Crystal  Symmetry  Theory  Result
As2BaSc2  I4/mmm, #139  DFT-LDA  E_f -1.19 eV per atom
CdCl6RbY  P312, #149  GGA-PBEsol  Voigt–Reuss–Hill shear modulus 5.67 GPa; Hill Young's modulus E_H 15.05 GPa; C11 30.52 GPa; C12 16.27 GPa; C13 10.54 GPa; C33 13.02 GPa